DFT results

Q: What does r2SCAN+D3(BJ) give for N at the S position (site 6 of 8) in S8Sn3Ti in P3m1 (1 in 24)?
A: The lattice constant a is 3.591 Å, the lattice constant c is 23.59 Å, the mean distance from the doped site to its 3 nearest neighbours is 2.183 Å and the change in volume per atom is -1.076 %.

Task: estimate the r²SCAN result for AlAsO4 in P21.
Answer: shortest distance between two atoms 1.659 Å

Task: estimate the optB88-vdW result for the As2Ta(100) surface in I4/mmm (10.2 Å film).
Answer: work function 4.59 eV

Task: estimate the r2SCAN-L result for the GeV5(010) surface in Cmmm (6.1 Å film) (remark: doubtful: it includes the strain energy of another functional's geometry).
Answer: surface energy 3.08 J/m2

Task: estimate the GGA-PBEsol result for Sn substituting for Mg (site 2 of 3) in BaCa2Mg9 in C2/m (1 in 27).
Answer: density of states within about 0.4 eV of the Fermi level 0.621 states/eV per atom

Task: estimate the PET-OMAD-S (machine-learned potential) result for Al substituting for Pb (next to 2 S and 4 Te) in Pb6SSeTe4 in P1 (1 in 18) (remark: doubtful).
Answer: substitution energy 0.02 eV

Q: What does GGA-PBEsol give for D022 InPd3 (remark: doubtful: the average over energy may be far from the value at the Fermi level itself, and can even change the other way)?
A: The density of states within about 0.4 eV of the Fermi level is 0.587 states/eV per atom.

Task: estimate the rVV10 result for a 2D sheet of Se6Sn2Zr in P-31m (1 layer).
Answer: calculated band gap 0.19 eV

Q: What does HSE give for the neutral Ba self-interstitial in BaCdOPo in P63mc (32-atom cell)?
A: The calculated widest gap near the Fermi level is 1.200 eV and the calculated gap between filled and empty levels is 0.000 eV.

Q: What does r²SCAN give for CdHgTe4Zn2 in Pm?
A: The volume is 31.7 Å³/atom.

Task: estimate the BEEF-vdW result for Cu at the Si position in CaF2-type NiSi2 (1 in 32) (remark: doubtful).
Answer: density of states within about 0.4 eV of the Fermi level 0.292 states/eV per atom

Q: What does HSE06+D3(BJ) give for a sheet of PoBiBr in P3m1 (2 layers) (remark: doubtful)?
A: The ionization energy is 4.53 eV.

Q: What does HSE give for a neutral Al vacancy defect in AlPt2Ti in P4/mmm (32-atom cell, from the pure elements) (remark: doubtful: it includes the strain energy of another functional's geometry)?
A: The formation energy is 1.25 eV.

Task: estimate the SevenNet-l3i5 (machine-learned potential) result for Au5ScY4 in P4/mmm.
Answer: lowest optical phonon at the zone centre (negative if imaginary) 25.59 cm⁻¹

Q: What does LDA give for AgCoRu6 in P4/mmm?
A: The density of states within about 0.4 eV of the Fermi level is 1.328 states/eV per atom.

Q: What does WC give for As at the S position in hexagonal La2O2S (under +3% of biaxial strain in the (0001) plane, 25% As)?
A: The net spin moment of the cell is 1 μB and the largest spin moment on one atom is 0.470 μB.